Q: What does r2SCAN+rVV10 give for Ra2GeS4 in Pnma?
A: The average volume per atom is 28 Å^3/atom.

Q: What does HSE06 with spin-orbit coupling give for NaGaSe2 in #140?
A: The calculated band-gap energy is 2.6 eV.

Q: What does r2SCAN+rVV10 give for BaSe2S in #113?
A: The density is 4.96 g cm⁻³, the energy above the convex hull of competing phases is 52 meV per atom and the atomisation energy per atom is 3.91 eV per atom.

Q: What does r2SCAN+U give for NaGdTi2O6 in Pmn21?
A: The average volume per atom is 11 Å^3/atom.

Task: estimate the DFT-r2SCAN result for L10 CoNi.
Answer: K0 224 GPa

Q: What does RPBE give for Hf2ZrC2 in #166 (compare: mixture)?
A: The RPBE band gap is 0.00 eV.

Task: estimate the r2SCAN+U result for PtCrO4 in #65.
Answer: K0 240 GPa

Task: estimate the DFT-r2SCAN result for ScAl(BO3)2 in #148.
Answer: net spin moment 0.0 μB/atom

Q: What does DFT-r2SCAN give for KSbTeO6 in P-31c?
A: The calculated band-gap energy is 3.5 eV.

Task: estimate the an optimally tuned hybrid (PBE-based) result for barium hexafluoroplatinate (BaPtF6) in #148.
Answer: optimally tuned short-range exact-exchange fraction 40.4 % and spread Ω of the Wannier function used in the optimal tuning 2.52 Å²

Task: estimate the PBEsol+DMFT at 600 K with a fixed double counting, paramagnetic result for CaFe4Al8 in #139.
Answer: calculated paramagnetic-phase band gap from dynamical mean-field theory 0.0 eV, DMFT quasiparticle mass enhancement m*/mb 2.77, Sommerfeld constant per formula unit calculated within DMFT 131.7 mJ/(mol K²), largest instantaneous local magnetic moment along one axis from DMFT 1.97 μB and maximum single-axis long-lived local moment of the paramagnetic phase from DMFT 1.09 μB

Q: What does DFT-r2SCAN give for ScHfSi2 in #11?
A: The calculated band-gap energy is 0.0 eV.